isolated slab with 6 metal-atom layers built from bulk ferroelectric Pca21 Hf₀.₅Zr₀.₅O₂ in the (100) orientation, polar axis c, Hf and Zr in alternate planes, with 1 × (O replaced by NH) on each face per 26 Å² cell by r²SCAN on r²SCAN+rVV10 geometries (remark: not checked against measurements) → surface formation energy (mean of both faces, relative to the crystal and free NH3 and H2O at 0 K) 2.29 J/m², total energy referenced to the monoclinic (P21/c) bulk crystal and isolated NH₃ and H₂O at T = 0 K 661.6 meV per cation, ΔE_bulk of the parent phase relative to the m-phase (P21/c) 54.6 meV per cation, E(products) − E(reactants) per O replaced by NH when the bare slab reacts with NH₃ and liberates H₂O 1.092 eV
isolated slab with 6 metal-atom layers built from bulk P21/c HfO₂ in the (100) orientation, with 2 NH3 taken up on each face per 27 Å² cell by r²SCAN+rVV10 (remark: not checked against measurements) → surface formation energy (mean of both faces, relative to the crystal and free NH3 at 0 K) 0.52 J/m², excess energy over the bulk monoclinic (P21/c) polymorph and free NH₃ molecules at 0 K 147.7 meV per cation, binding energy per adsorbed NH₃ relative to the pristine film (negative for favorable binding) -1.426 eV
a free-standing (110) film of 8 cation layers cut from polar orthorhombic (Pca21) ZrO2, polar axis c, with 1 × (3 O replaced by 2 N) on each face per 37 Å² cell by PBEsol on r²SCAN+rVV10 geometries (remark: not checked against measurements) → surface formation energy (mean of both faces, relative to the crystal and free NH3 and H2O at 0 K) 3.31 J/m², total energy referenced to the monoclinic (P21/c) bulk crystal and isolated NH₃ and H₂O at T = 0 K 1011.4 meV per cation, ΔE_bulk of the parent phase relative to the m-phase (P21/c) 52.3 meV per cation, energy of the substituted film plus released H₂O minus that of the bare film plus consumed NH₃, per 3 O replaced by 2 N 4.131 eV, absolute vacuum-level difference between the two surfaces 0.01 eV
RuAl (ruthenium aluminide) [#221], (320) surface, unreconstructed, vicinal to (110), second lowest-energy edge termination in PBEsol at midway chemical potentials, whose least coordinated atom is Ru with 8 neighbours, with 0.5 fewer Al atoms per period than the crystal and its terraces would have by RPBE on rescaled PBEsol geometries (remark: not checked against measurements) → surface formation energy (chemical potentials midway between the pure elements' limits) 2.58 J/m²